Simulation summary

Q: What does DFT-r2SCAN give for Ga2SeS [R3m] (remark: doubtful: it includes the strain energy of another functional's geometry)?
A: The formation energy is -0.7 eV per atom.

Task: estimate the DFT-PBE result for O3-NaCoO2 [R-3m] (at p = 15 GPa).
Answer: lowest optical phonon at the zone centre (negative if imaginary) 238.7 cm⁻¹

Q: What does PET-MAD-S 1.6 (machine-learned potential) give for the bismuth scandium aluminum nitride BiScAlN3 [P3m1]?
A: The formation energy is -0.7 eV per atom.

Q: What does SevenNet-0 (machine-learned potential) give for the bismuth gallium oxide BiGaO3 [R-3c] (in the unit cell of InGaO3) (remark: without LO-TO splitting)?
A: The highest zone-center phonon frequency is 723 cm⁻¹.

Q: What does DFT-PBE give for the barium zirconium lead oxide Ba2ZrPbO6 [P4/mmm]?
A: The mean electron effective mass is 0.29 electron masses.

Q: What does EAM (force field) give for NiAg9 intermetallic [P-6m2]?
A: The bulk modulus is 108 GPa.

Q: What does DFT-PBEsol give for the lithium bismuth oxide Li7BiO6 [R3] (in the unit cell of Li7TaO6)?
A: The calculated smallest direct gap is 2.594 eV.

Task: estimate the GFN1-xTB (tight binding) result for Ge-IV (ε_biax = +3% in the (110) plane).
Answer: calculated band gap 0.0 eV